Formula; Symmetry; Functional; Electron effective mass [electron masses]
Cd₃BeS₂Te₂; R3m; DFT-r2SCAN; 0.14